DFT results

Compound & Space group & Method & Theoretical lowest direct bandgap [eV] & Theoretical band gap including spin-orbit coupling [eV] & Theoretical lowest direct bandgap including spin-orbit interaction [eV] \\
\hline
Sc2W3O12 & P2/c & DFT-HSE06 & 4.87 & 4.84 & 4.85 \\